Calculated properties

Formula, Space group, System, Method, "κ_lat along the lowest-conductivity axis (T = 300 K, BTE, r²SCAN) [W/(m·K)]", Anisotropy factor κ_lat(max)/κ_lat(min) at T = 300 K from the BTE with the r2SCAN meta-GGA
monoclinic Fe3RuS8, P2/m, temperature: 300, Boltzmann equation in r2SCAN+rVV10, 25.64, 2.05